DFT results

Task: estimate the r2SCAN meta-GGA result for Na2Er2B2TeO10 [No. 14] (for T = 300 K).
Answer: median free path (heat carriers) 33 nm, median speed (heat carriers) 2.7 km/s and median lifetime (heat carriers) 10 ps

Q: What does r2SCAN meta-GGA give for Mg3MnS4 [No. 13] (for T = 300 K)?
A: The median free path (heat carriers) is 43 nm, the median speed (heat carriers) is 3.9 km/s and the median lifetime (heat carriers) is 8.6 ps.

Q: What does r2SCAN meta-GGA give for FeGa [No. 166] (for T = 300 K)?
A: The median free path (heat carriers) is 30 nm, the median speed (heat carriers) is 2.6 km/s and the median lifetime (heat carriers) is 7.6 ps.

Q: What does r2SCAN+rVV10 give for tetradymite (Bi2Te2S) (for T = 300 K)?
A: The median free path (heat carriers) is 32 nm, the median speed (heat carriers) is 1.3 km/s and the median lifetime (heat carriers) is 24 ps.